First-principles data

α-quartz SiO2(0001) with 9.7 geminal silanol groups per nm², reaction O-H* + InMe3 → O-InMe2* + CH4 (first ligand exchange), periodic surface cell, 1.44 nm² by transition-state theory on ωB97M-V//r2SCAN+rVV10 with a CCSD(T) cluster correction (remark: r2SCAN+rVV10 missed its lab check on barriers) => log10 of the rate constant of crossing the barrier in s⁻¹ (from the adsorbed state, 300 °C) 7.0, log10 of the rate constant of crossing the barrier in s⁻¹ (from the adsorbed state, 400 °C) 7.8